{"formula": "trigonal RuIrCo", "sg": "P3m1, trigonal", "case": "at p = 8 GPa", "xc": "PBEsol", "remark": "doubtful", "MCA energy (positive for easy-axis anisotropy) [meV per atom]": 0.155, "MAE per unit volume (positive for easy-axis anisotropy) [MJ/m³]": 1.999}
{"formula": "tetragonal Mn2AlGaN", "sg": "P4/mmm, tetragonal", "xc": "LDA", "remark": "doubtful", "MCA energy (positive for easy-axis anisotropy) [meV per atom]": 0.110, "MAE per unit volume (positive for easy-axis anisotropy) [MJ/m³]": 1.532, "orbital contribution to the magnetic moment of the most magnetic element [μB]": 0.020}
{"formula": "IrNi5", "sg": "P-62m", "case": "-1.5% biaxial strain in the (0001) plane", "xc": "PBEsol", "remark": "doubtful", "MCA energy (positive for easy-axis anisotropy) [meV per atom]": 0.586, "MAE per unit volume (positive for easy-axis anisotropy) [MJ/m³]": 8.596}
{"formula": "tetragonal MnFe2MgN", "sg": "P4/mmm, tetragonal", "case": "(001) in-plane biaxial strain of +1%", "xc": "LDA", "remark": "doubtful", "MCA energy (positive for easy-axis anisotropy) [meV per atom]": -0.060, "MAE per unit volume (positive for easy-axis anisotropy) [MJ/m³]": -0.934, "orbital contribution to the magnetic moment of the most magnetic element [μB]": 0.020, "strain energy [meV per atom]": 3.099, "direction-averaged in-plane stress σ_ip (positive for tension) [GPa]": 4.322}
{"formula": "CdI2-type VTe2", "case": "uniaxial [0001] strain of +0.5%", "xc": "LDA", "remark": "doubtful", "MCA energy (positive for easy-axis anisotropy) [meV per atom]": -0.118, "MAE per unit volume (positive for easy-axis anisotropy) [MJ/m³]": -0.763}
{"formula": "orthorhombic VMnIrRh", "sg": "Pmmm, orthorhombic", "xc": "PBEsol", "remark": "doubtful", "MCA energy (positive for easy-axis anisotropy) [meV per atom]": -0.229, "MAE per unit volume (positive for easy-axis anisotropy) [MJ/m³]": -2.844, "orbital contribution to the magnetic moment of the most magnetic element [μB]": 0.036, "ν_VRH": 0.258, "longitudinal wave velocity of the polycrystalline aggregate [km s⁻¹]": 6.014, "speed of sound (shear waves, polycrystal) [km s⁻¹]": 3.434}
{"formula": "orthorhombic FeCoPtPd", "sg": "Pmmm, orthorhombic", "xc": "PBEsol", "remark": "doubtful", "MCA energy (positive for easy-axis anisotropy) [meV per atom]": -0.362, "MAE per unit volume (positive for easy-axis anisotropy) [MJ/m³]": -4.444}
{"formula": "hexagonal Mn3ZnGe2", "sg": "P6/mmm, hexagonal", "xc": "PBEsol", "remark": "doubtful", "MCA energy (positive for easy-axis anisotropy) [meV per atom]": -0.164}